Formula & Symmetry & Theory & Remark & E_f [eV/atom] & measured \\
\hline
GeSiO4 & C2 & MACE-MPA-0+D3(BJ) (machine-learned potential) & - & -2.38 & - \\
AlBa2NbO6 & P4/mmm & r²SCAN & - & -3.17 & - \\
Mg4CuO5 & R-3m & PBE & - & -2.18 & - \\
Pb2CuHgO4 & P4/mmm & PBEsol & - & -0.74 & - \\
PdIn2Sn2 & I4mm & PET-OMAD-S (machine-learned potential) & - & -0.19 & - \\
BaCaSn2O6 & P4/mmm & PBEsol & - & -2.23 & - \\
FeCoPtRh & Pmmm & SevenNet-0 (machine-learned potential) & - & -0.12 & - \\
Mg5Zn2S7 & Immm & rSCAN & doubtful: it includes the strain energy of another functional's geometry & -1.39 & - \\
KYS2 & R-3m & r²SCAN & - & -2.20 & - \\
WIr2Al & Fm-3m & r²SCAN & doubtful: it includes the strain energy of another functional's geometry & -0.14 & - \\
CdS & P63mc & rev-vdW-DF2 & - & -0.72 & CdS (wurtzite, P63mc): formation enthalpy -144.3 kJ/mol (298 K) \\
Sc2Ge2Te5 & P-3m1 & LDA & - & -0.68 & - \\